formula	space group	case	theory	remark	formation energy with the Fermi level at midgap [eV]	stable charge state q at midgap E_F [e]
Si2CN4	Aea2	oxygen in an interstitial position, with the pure elements as reservoirs	rev-vdW-DF2 with HSE06 band edges	a lower state may be missing; not checked against measurements	-0.03	-2
diamond (C)	-	arsenic on a lattice site, with the pure elements as reservoirs	r2SCAN with HSE06 band edges	not converged with the cell's size; not checked against measurements	8.44	1